Calculations on ordered Ge0.5Si0.5O2 in I41md with PBE0 yield a calculated minimum direct energy gap of 5.832 eV.

With HSE06@PBE, we obtain for the (100) facet of ordered In0.5Ga0.5P0.5As0.5 in Pmn21 (4.1 Å thick layer) a calculated minimum direct energy gap of 2.437 eV.